Relaxed structures from a DFT study of the aqueous equilibrium [Zr(OH)4(H2O)2] + C7H6O2 ⇌ [Zr(C7H5O2)(OH)3(H2O)2] + H2O; ligand, in any protonation state: benzoate

They can include metastable forms and fragments. Learned potentials proposed many of the starting structures.

A dissolved species (7 C, 12 H, 7 O and 1 Zr atoms, singlet), relaxed in B3LYP-D4 in a continuum of water:
27
pbc="F F F"
Zr -2.723 0.026 0.701
O -0.579 0.097 0.427
C 0.427 -0.664 0.175
C 1.735 0.011 -0.091
C 1.823 1.412 -0.108
C 3.047 2.036 -0.357
C 4.192 1.264 -0.588
C 4.11 -0.133 -0.572
C 2.887 -0.758 -0.325
O 0.342 -1.913 0.149
H 0.929 2.01 0.074
H 3.109 3.127 -0.369
H 5.15 1.754 -0.781
H 5.004 -0.736 -0.75
H 2.819 -1.847 -0.31
O -3.004 1.871 -0.032
O -2.504 0.366 2.665
O -4.6 -0.631 0.729
O -2.155 -2.198 0.831
O -2.589 -0.628 -1.575
H -1.193 -2.292 0.548
H -2.35 2.477 -0.407
H -1.752 0.811 3.081
H -5.065 -1.46 0.56
H -2.678 -2.842 0.33
H -1.887 -1.261 -1.799
H -2.495 0.103 -2.208

A dissolved species (7 C, 10 H, 6 O and 1 Zr atoms, singlet), relaxed in B3LYP-D4 in a continuum of water:
24
pbc="F F F"
Zr -1.375 -2.26 -0.97
O 0.003 -1.186 0.504
C 0.123 -0.133 -0.215
C 0.975 0.996 0.218
C 1.078 2.146 -0.583
C 1.882 3.21 -0.175
C 2.588 3.13 1.033
C 2.488 1.985 1.833
C 1.683 0.92 1.429
O -0.52 -0.105 -1.314
H 0.525 2.2 -1.523
H 1.961 4.104 -0.797
H 3.218 3.964 1.351
H 3.04 1.925 2.774
H 1.601 0.024 2.047
O -2.773 -2.074 -2.367
O -1.862 -3.743 0.271
O 0.064 -3.148 -1.996
O -2.883 -0.94 0.317
H 0.865 -3.646 -1.781
H -2.759 -0.941 1.28
H -2.544 -3.79 0.955
H -3.554 -1.513 -2.462
H -3.825 -1.124 0.172

A dissolved species (7 C, 14 H, 8 O and 1 Zr atoms, singlet), relaxed in B3LYP-D4 in a continuum of water:
30
pbc="F F F"
Zr 0.36 -0.94 2.172
O 0.196 0.035 0.199
C -0.523 -0.047 -0.861
C -0.23 0.922 -1.962
C 0.762 1.904 -1.804
C 1.029 2.805 -2.836
C 0.308 2.731 -4.034
C -0.681 1.754 -4.197
C -0.95 0.854 -3.166
O -1.441 -0.896 -0.99
H 1.322 1.958 -0.869
H 1.801 3.567 -2.707
H 0.518 3.436 -4.842
H -1.243 1.695 -5.132
H -1.72 0.09 -3.288
O -0.385 -2.241 3.539
O 1.885 -0.925 4.211
O 0.282 0.941 2.915
O 2.237 -1.442 1.587
O -2.011 -0.552 1.828
O -0.312 -2.67 0.69
H -1.197 -2.753 3.409
H 2.755 -1.227 3.903
H 1.568 -1.63 4.8
H -0.246 1.641 2.502
H 2.461 -1.574 0.654
H -2.229 -0.687 0.884
H -2.577 -1.171 2.316
H -0.855 -2.243 -0.022
H -0.883 -3.338 1.103

A dissolved species (7 C, 12 H, 7 O and 1 Zr atoms, singlet), relaxed in B3LYP-D4 in a continuum of water:
27
pbc="F F F"
Zr -1.639 -1.912 1.11
O -0.56 -0.411 -0.025
C 0.485 0.325 0.137
C 0.866 1.225 -0.991
C 0.107 1.253 -2.173
C 0.476 2.094 -3.224
C 1.604 2.913 -3.103
C 2.364 2.891 -1.927
C 1.997 2.05 -0.875
O 1.163 0.296 1.192
H -0.771 0.612 -2.264
H -0.117 2.111 -4.141
H 1.893 3.571 -3.927
H 3.245 3.53 -1.831
H 2.586 2.028 0.043
O -3.421 -1.076 0.8
O -2.014 -3.071 2.7
O -1.131 -0.272 2.722
O 0.609 -2.385 1.589
O -1.65 -3.255 -0.36
H -3.948 -0.446 1.308
H -1.542 -3.174 3.537
H -1.096 -0.57 3.645
H -0.248 0.105 2.519
H 1.099 -1.531 1.621
H 0.786 -2.836 2.43
H -1.146 -4.066 -0.511

A dissolved species with 12 outer waters (7 C, 36 H, 19 O and 1 Zr atoms, singlet), relaxed in B3LYP-D4 in a continuum of water:
63
pbc="F F F"
Zr -0.394 0.846 0.81
O 1.716 0.808 0.239
C 2.734 0.034 0.229
C 4.035 0.621 -0.216
C 4.108 1.967 -0.613
C 5.324 2.51 -1.031
C 6.475 1.714 -1.056
C 6.408 0.372 -0.662
C 5.193 -0.173 -0.244
O 2.67 -1.178 0.562
H 3.209 2.584 -0.592
H 5.376 3.557 -1.339
H 7.427 2.14 -1.383
H 7.306 -0.25 -0.681
H 5.135 -1.218 0.064
O -0.846 2.484 -0.25
O 0.107 1.601 2.569
O -2.276 0.301 1.298
O 0.191 -1.304 1.497
O -0.611 -0.396 -1.13
H 1.132 -1.448 1.188
H -0.49 2.81 -1.107
H 0.209 1.27 3.488
H -2.554 -0.218 2.086
H -0.384 -1.981 1.05
H 0.135 -0.99 -1.431
H -0.983 0.045 -1.939
O -1.659 0.912 -3.229
H -2.082 0.413 -3.944
H -2.386 1.379 -2.746
O -2.687 4.627 -2.862
H -3.108 3.848 -2.44
H -3.095 4.688 -3.738
O -3.138 -1.346 3.378
H -2.263 -1.687 3.667
H -3.476 -1.981 2.712
O -4.162 -0.347 -0.428
H -3.409 -0.094 0.187
H -3.728 -0.717 -1.212
O -4.087 -2.697 1.092
H -4.332 -1.919 0.536
H -4.775 -3.363 0.944
O -0.184 3.331 -2.85
H -0.987 3.895 -2.92
H -0.495 2.469 -3.192
O 1.352 -2.086 -1.832
H 0.943 -2.98 -1.749
H 1.916 -1.991 -1.041
O -0.483 -1.87 4.093
H -0.128 -2.721 4.389
H -0.133 -1.731 3.18
O -1.532 -2.814 0.056
H -2.44 -2.891 0.434
H -1.55 -2.017 -0.51
O 0.304 0.549 5.146
H 0.074 -0.375 4.884
H 1.223 0.502 5.449
O -3.298 2.259 -1.493
H -3.835 1.534 -1.12
H -2.499 2.322 -0.91
O -0.02 -4.472 -1.5
H -0.644 -4.016 -0.886
H 0.449 -5.119 -0.951

A dissolved species with 12 outer waters (7 C, 36 H, 19 O and 1 Zr atoms, singlet), relaxed in B3LYP-D4 in a continuum of water:
63
pbc="F F F"
Zr -0.625 0.509 -0.342
O 1.449 0.972 -0.703
C 2.579 0.383 -0.863
C 3.691 1.189 -1.446
C 3.48 2.529 -1.814
C 4.524 3.276 -2.362
C 5.782 2.692 -2.545
C 5.997 1.358 -2.18
C 4.956 0.608 -1.632
O 2.761 -0.819 -0.549
H 2.497 2.978 -1.669
H 4.356 4.318 -2.646
H 6.599 3.279 -2.974
H 6.98 0.902 -2.323
H 5.118 -0.432 -1.344
O -1.315 1.985 -1.554
O -0.7 1.468 1.411
O -2.364 -0.534 -0.007
O 0.4 -1.347 0.473
O -0.412 -0.687 -2.258
H 1.33 -1.376 0.11
H -1.908 2.665 -1.201
H -0.821 1.069 2.314
H -2.602 -1.282 -0.573
H -0.054 -2.222 0.321
H -0.159 -1.651 -2.351
H -0.979 -0.401 -3.012
O -1.983 0.795 -3.916
H -1.865 1.357 -3.108
H -2.921 0.552 -3.919
O -1.619 -3.489 2.873
H -2.032 -4.203 3.38
H -2.28 -2.751 2.836
O -1.119 0.244 3.797
H -1.901 -0.246 3.446
H -0.406 -0.434 3.754
O -0.93 -3.659 0.234
H -1.188 -3.728 1.188
H -1.766 -3.497 -0.231
O 0.356 -3.224 -2.415
H 0.124 -3.594 -1.545
H 1.344 -3.156 -2.416
O 0.653 -1.861 3.273
H 0.696 -1.61 2.328
H -0.06 -2.536 3.284
O -2.737 3.32 1.188
H -1.975 2.705 1.323
H -2.92 3.694 2.062
O 1.24 3.422 1.652
H 0.856 4.092 2.236
H 0.539 2.732 1.571
O -5.561 -0.009 2.458
H -5.222 0.539 1.702
H -5.701 0.619 3.183
O -4.442 1.282 0.324
H -3.74 0.613 0.14
H -3.933 2.061 0.645
O -3.068 -1.231 2.522
H -3.988 -0.893 2.62
H -2.808 -0.984 1.595
O 3.065 -2.783 -2.456
H 3.098 -2.078 -1.771
H 3.636 -3.49 -2.118

A dissolved species with 12 outer waters (7 C, 38 H, 20 O and 1 Zr atoms, singlet), relaxed in B3LYP-D4 in a continuum of water:
66
pbc="F F F"
Zr -1.049 1.035 -0.072
O 1.102 1.23 0.096
C 2.193 0.557 0.122
C 3.457 1.316 0.357
C 3.424 2.704 0.573
C 4.609 3.405 0.804
C 5.833 2.725 0.817
C 5.871 1.342 0.6
C 4.688 0.64 0.371
O 2.225 -0.689 -0.031
H 2.468 3.228 0.563
H 4.58 4.483 0.974
H 6.761 3.275 0.998
H 6.826 0.812 0.611
H 4.71 -0.438 0.202
O -1.742 2.674 -1.085
O -1.239 2.274 1.551
O -2.882 0.131 0.027
O -0.361 -1.195 -0.475
O -0.536 0.741 -2.326
H 0.606 -1.237 -0.26
H -2.216 3.359 -0.571
H -1.778 3.082 1.481
H -3.091 -0.483 0.76
H -0.835 -1.922 -0.01
H -0.555 -0.151 -2.751
H -0.886 1.39 -2.98
O -0.59 -0.315 2.135
H -0.317 0.304 2.85
H 0.097 -1.03 2.128
O 1.382 -2.236 2.188
H 1.077 -3.032 1.696
H 1.922 -1.755 1.532
O -3.324 -1.951 -1.783
H -2.592 -1.963 -2.427
H -3.176 -1.132 -1.253
O -1.657 2.845 -3.701
H -2.518 2.626 -4.086
H -1.82 2.931 -2.717
O -4.858 1.997 0.289
H -4.153 1.303 0.189
H -5.415 1.687 1.019
O -2.953 -1.607 2.286
H -2.1 -1.13 2.444
H -3.404 -1.671 3.14
O -3.275 4.166 0.783
H -3.708 5.014 0.605
H -3.966 3.468 0.652
O -0.7 -1.866 -3.093
H -0.503 -1.87 -2.13
H 0.064 -2.347 -3.495
O 0.084 1.813 3.778
H -0.492 1.932 4.547
H -0.443 2.149 2.996
O 2.405 -3.304 -1.227
H 2.502 -2.39 -0.903
H 1.713 -3.694 -0.647
O -2.018 -3.271 0.324
H -2.431 -2.836 1.105
H -2.548 -2.965 -0.449
O 1.601 -3.18 -3.841
H 1.491 -4.088 -4.16
H 1.912 -3.272 -2.903
O 0.49 -4.312 0.55
H 0.491 -5.247 0.802
H -0.456 -4.057 0.428

A dissolved species with 12 outer waters (7 C, 38 H, 20 O and 1 Zr atoms, singlet), relaxed in B3LYP-D4 in a continuum of water:
66
pbc="F F F"
Zr -0.745 -0.163 -0.185
O 1.393 -0.217 -0.32
C 2.339 -0.887 -0.891
C 3.735 -0.481 -0.544
C 3.978 0.73 0.129
C 5.282 1.092 0.471
C 6.351 0.245 0.151
C 6.114 -0.959 -0.521
C 4.811 -1.319 -0.872
O 2.119 -1.826 -1.684
H 3.142 1.384 0.378
H 5.467 2.036 0.989
H 7.371 0.527 0.424
H 6.947 -1.621 -0.769
H 4.621 -2.259 -1.393
O -1.25 1.533 -1.231
O -0.742 1.179 1.394
O -2.631 -0.943 -0.091
O -0.3 -2.71 -0.524
O -0.499 -0.732 -2.432
H 0.536 -2.73 -1.032
H -1.537 2.322 -0.717
H -0.973 2.112 1.23
H -2.924 -1.433 0.706
H -1.011 -3.016 -1.127
H 0.34 -1.207 -2.579
H -0.606 -0.103 -3.2
O -0.301 -1.409 1.832
H 0.007 -0.833 2.566
H 0.435 -2.07 1.719
O 3.157 -0.786 3.01
H 2.364 -0.225 3.172
H 3.686 -0.291 2.364
O 0.719 2.531 -2.827
H 0.037 2.21 -2.181
H 0.617 3.493 -2.848
O -3.127 1.652 -3.137
H -2.423 1.623 -2.428
H -3.337 2.591 -3.246
O 1.954 -2.888 1.737
H 2.47 -2.185 2.207
H 1.977 -3.656 2.326
O -4.405 2.265 1.123
H -4.003 1.666 1.796
H -4.565 1.687 0.338
O -2.9 -2.09 2.459
H -1.92 -2.066 2.373
H -3.126 -2.965 2.804
O -4.706 0.534 -1.035
H -4.317 0.95 -1.832
H -3.974 -0.045 -0.7
O -2.092 3.526 0.493
H -2.192 4.467 0.287
H -3 3.181 0.713
O -2.99 0.716 2.964
H -2.155 0.845 2.453
H -3.138 -0.25 2.92
O -2.727 -3.026 -1.878
H -2.833 -2.249 -1.275
H -3.323 -3.703 -1.524
O -0.78 0.93 -4.532
H -0.195 1.615 -4.135
H -1.683 1.226 -4.288
O 0.798 0.591 3.442
H 0.424 0.881 4.287
H 0.24 1.006 2.723
